DFT results

| Formula | Symmetry | Theory | Atomic volume [Å^3/atom] |
|---|---|---|---|
| BaRh3Ge6 | Cmcm, #63 | r2SCAN | 19.4 |